a single Ag adatom on Rh(111) under 1.5% of biaxial tension by DFT-PBEsol -> nearest-neighbour distance to Rh at the saddle point for the most facile hop 2.61 Å, vertical distance above the clean surface's outermost atom at the saddle of the minimum-barrier hop 2.18 Å, net Bader charge at the saddle point of the lowest-energy hopping path 0.12 e, absolute Hirshfeld spin moment of the adatom at the saddle point of the easiest hop 0.00 μB